Task: estimate the r2SCAN result for Hf₃Se₄ (space group C2/m, no. 12).
Answer: E_f -1.35 eV atom⁻¹